First-principles data

orthorhombic AgAl3As2Te2 (No. 35) by HSE06 with spin-orbit coupling where it matters, averaged at 300 K, over all directions -> mean hole mass in HSE06 0.59 mₑ
TbMoB4 (Pbam) by HSE06 with spin-orbit coupling where it matters, averaged at 300 K, over all directions (remark: without spin-orbit coupling) -> mean hole mass in HSE06 0.48 mₑ
Ag2GeTe2Se (Cmc21) by HSE06 with spin-orbit coupling where it matters, averaged at 300 K, over all directions -> mean hole mass in HSE06 1.06 mₑ
scheelite SrWO4 (I41/a), carriers: holes by HSE06 with spin-orbit coupling where it matters, averaged at 300 K, over all directions -> mean hole mass in HSE06 3.69 mₑ
orthorhombic AgGaSeTe (No. 24) by HSE06 with spin-orbit coupling where it matters, averaged at 300 K, over all directions -> mean hole mass in HSE06 0.47 mₑ
orthorhombic Nd2S3 (No. 62) by HSE06 with spin-orbit coupling where it matters, averaged at 300 K, over all directions (remark: without spin-orbit coupling) -> mean hole mass in HSE06 0.77 mₑ
tetragonal BeGa2S4 (No. 82) by HSE06 with spin-orbit coupling where it matters, averaged at 300 K, over all directions -> mean hole mass in HSE06 0.90 mₑ
monoclinic Cu2S2SiTe2Zn (No. 5), carriers: holes by HSE06 with spin-orbit coupling where it matters, averaged at 300 K, over all directions -> mean hole mass in HSE06 0.47 mₑ